Calculated properties

the aqueous cleavage of the Si-N bond of Si(OSiH3)2(NH2)-NHSiH3 (a cluster model of silicon oxynitride) by HF with H3O⁺, 3 further explicit waters, etchant at 1 mol/L, its parts already together, associative path by LC-ωPBE-D3(BJ)/SMD//B3LYP-D4 (remark: this method missed its lab check) → Int3 adduct free energy vs. free reactants (25 °C) -75.4 kJ mol⁻¹, Gibbs free energy of the fourth transition state (Si-N bond cleavage) relative to the separated reactants at 25 °C -38.8 kJ mol⁻¹, Gibbs free energy of the product complex relative to the separated reactants at 25 °C -97.4 kJ mol⁻¹
aqueous cleavage of the Si-O bond of SiF3-OGe(OH)3 (a cluster model of SiGe's oxide) by water (helped by H3PO4), 3 further explicit waters, etchant at 1 mol/L, associative path by r2SCAN-D4/SMD//B3LYP-D4 (remark: this method missed its lab check) → Int3 adduct free energy vs. free reactants (25 °C) 15.2 kJ mol⁻¹, ΔG_TS4 relative to the sum of the isolated reactants (H transfer, T = 25 °C) 19.7 kJ mol⁻¹, free energy of the adduct INT4 relative to the isolated reactants at 25 °C 11.1 kJ mol⁻¹, Gibbs energy change from the separated reactants to the fifth intermediate (adduct) at 25 °C 20.7 kJ mol⁻¹, Gibbs free energy of the product complex relative to the separated reactants at 25 °C 20.6 kJ mol⁻¹
aqueous cleavage of the Si-N bond of Si(NH2)3-N(SiH3)2 (a cluster model of silicon nitride) by water (helped by NH4⁺), 3 further explicit waters, etchant at 1 mol/L, associative path by PBE0-D3(BJ)/SMD//B3LYP-D4 (remark: this method missed its lab check) → Int3 adduct free energy vs. free reactants (25 °C) 10.8 kJ mol⁻¹, relative Gibbs energy of TS4 (2 H transfers, 25 °C, separated reactants taken as zero) 13.3 kJ mol⁻¹, free energy of the adduct INT4 relative to the isolated reactants at 25 °C -51.0 kJ mol⁻¹, Gibbs energy change from the separated reactants to the fifth intermediate (adduct) at 25 °C 21.3 kJ mol⁻¹, Gibbs energy of the sixth transition state relative to the separated reactants (H transfer, 25 °C) 24.8 kJ/mol, G(Int6, adduct) − G(separated reactants) at 25 °C 18.3 kJ mol⁻¹
acid hydrolysis of the Si–N bond in the silicon nitride cluster model Si(NH2)2(OH)-N(SiH3)2 by H3O⁺ in aqueous solution, 3 further explicit waters, etchant at 1 mol/L, associative path by DLPNO-CCSD(T)/CBS//B3LYP-D4 plus ωB97M-V/SMD solvation (remark: this method missed its lab check) → Int3 adduct free energy vs. free reactants (25 °C) -29.1 kJ mol⁻¹, relative Gibbs energy of TS4 (3 H transfers, 25 °C, separated reactants taken as zero) 21.2 kJ mol⁻¹, free energy of the adduct INT4 relative to the isolated reactants at 25 °C -39.4 kJ mol⁻¹, relative Gibbs energy of transition state 5 (Si–N scission, 25 °C, separated reactants = 0) -29.4 kJ mol⁻¹, Gibbs free energy of the product complex relative to the separated reactants at 25 °C -97.3 kJ mol⁻¹
aqueous cleavage of the Sb-O bond of Sb(OH)2-OSb(OH)2 (a cluster model of the native oxide of a III-V compound of Sb) by F⁻, 3 further explicit waters, etchant at 1 mol/L, associative path by PBE0-D3(BJ)/SMD//B3LYP-D4 (remark: this method missed its lab check) → Int3 adduct free energy vs. free reactants (25 °C) 55.3 kJ mol⁻¹, Gibbs free energy of the product complex relative to the separated reactants at 25 °C 36.0 kJ mol⁻¹
Si(NH2)3-NHSiH3 + H2O reaction in aqueous solution (H2PO4⁻-assisted Si–N cleavage, silicon nitride cluster model), 3 further explicit waters, etchant at 1 mol/L, associative path by ωB97M-V/SMD//B3LYP-D4 (remark: this method missed its lab check) → Int3 adduct free energy vs. free reactants (25 °C) -14.8 kJ mol⁻¹, Gibbs free energy of the fourth transition state (Si-N bond cleavage) relative to the separated reactants at 25 °C -1.2 kJ mol⁻¹, Gibbs free energy of the product complex relative to the separated reactants at 25 °C -15.7 kJ mol⁻¹
the aqueous cleavage of the Si-N bond of Si(OSiH3)(NH2)2-NHSiH3 (a cluster model of silicon oxynitride) by H3PO4, 3 further explicit waters, etchant at 1 mol/L, associative path by LC-ωPBE-D3(BJ)/SMD//B3LYP-D4 (remark: this method missed its lab check) → Int3 adduct free energy vs. free reactants (25 °C) -51.7 kJ mol⁻¹, ΔG_TS4 relative to the sum of the isolated reactants (H transfer, T = 25 °C) -25.1 kJ mol⁻¹, free energy of the adduct INT4 relative to the isolated reactants at 25 °C -69.8 kJ mol⁻¹, relative Gibbs energy of transition state 5 (Si–N scission, 25 °C, separated reactants = 0) -30.1 kJ mol⁻¹, Gibbs free energy of the product complex relative to the separated reactants at 25 °C -37.2 kJ mol⁻¹
H3PO4-promoted Si–N hydrolysis of the silicon nitride model cluster Si(NH2)F2-NH2 in water, 3 further explicit waters, etchant at 1 mol/L, associative path by PBE0-D3(BJ)/SMD//B3LYP-D4 (remark: this method missed its lab check) → Int3 adduct free energy vs. free reactants (25 °C) -80.3 kJ mol⁻¹, free energy of the adduct INT4 relative to the isolated reactants at 25 °C -91.1 kJ mol⁻¹, relative Gibbs energy of transition state 5 (Si–O scission, 25 °C, separated reactants = 0) -32.1 kJ mol⁻¹, Gibbs energy change from the separated reactants to the fifth intermediate (adduct) at 25 °C -56.7 kJ mol⁻¹, Gibbs energy of the sixth transition state relative to the separated reactants (Si-O forms and H transfer, 25 °C) -34.4 kJ/mol, G(Int6, adduct) − G(separated reactants) at 25 °C -83.3 kJ mol⁻¹
wet-etch step in which HF and H3O⁺ in water jointly break the Si-N bond of the SiCN cluster model Si(NH2)3-N(CH3)SiH3, 3 further explicit waters, etchant at 1 mol/L, its parts already together, associative path by ωB97M-V/C-PCM//B3LYP-D4 (remark: this method missed its lab check) → Int3 adduct free energy vs. free reactants (25 °C) -159.7 kJ mol⁻¹, free energy of the adduct INT4 relative to the isolated reactants at 25 °C -118.3 kJ mol⁻¹, Gibbs free energy of TS5 (H transfer) relative to the separated reactants at 25 °C -121.0 kJ mol⁻¹, Gibbs energy change from the separated reactants to the fifth intermediate (adduct) at 25 °C -132.0 kJ mol⁻¹, Gibbs free energy of TS6 (Si-N bond cleavage) relative to the separated reactants at 25 °C -112.7 kJ mol⁻¹, Gibbs free energy of the product complex relative to the separated reactants at 25 °C -206.5 kJ mol⁻¹
the aqueous cleavage of the Si-N bond of SiF3-NHSi(OH)3 (a cluster model of silicon nitride) by OH⁻, 3 further explicit waters, etchant at 1 mol/L, associative path by ωB97M-V/SMD//B3LYP-D4 (remark: this method missed its lab check) → Int3 adduct free energy vs. free reactants (25 °C) -84.4 kJ mol⁻¹, Gibbs free energy of the fourth transition state (Si-N bond cleavage) relative to the separated reactants at 25 °C -70.8 kJ mol⁻¹, Gibbs free energy of the product complex relative to the separated reactants at 25 °C -109.2 kJ mol⁻¹
Si-O bond-breaking step in wet etching of Ga silicate by aqueous HF plus H3O⁺ (cluster model Si(OH)3-OGa(OH)2(H2O)), 3 further explicit waters, etchant at 1 mol/L, its parts already together, associative path by PBE0-D3(BJ)/SMD//B3LYP-D4 (remark: this method missed its lab check; includes the metal's uptake of water; the metal may hold too few waters; forms with a further bridge, which can be much lower, were left out) → Int3 adduct free energy vs. free reactants (25 °C) 2.1 kJ mol⁻¹, free energy of the adduct INT4 relative to the isolated reactants at 25 °C -13.2 kJ mol⁻¹, relative Gibbs energy of transition state 5 (Si–O scission, 25 °C, separated reactants = 0) 3.9 kJ mol⁻¹, Gibbs free energy of the product complex relative to the separated reactants at 25 °C -33.0 kJ mol⁻¹
silicon nitride wet-etch step in which aqueous F⁻ with NH4⁺ breaks the Si-N bond of the model cluster Si(NH2)3-N(SiH3)2, 3 further explicit waters, etchant at 1 mol/L, its parts already together, associative path by ωB97M-V/C-PCM//B3LYP-D4 (remark: this method missed its lab check) → Int3 adduct free energy vs. free reactants (25 °C) -16.9 kJ mol⁻¹, Gibbs free energy of the fourth transition state (Si-N bond cleavage) relative to the separated reactants at 25 °C 54.5 kJ mol⁻¹, Gibbs free energy of the product complex relative to the separated reactants at 25 °C -31.9 kJ mol⁻¹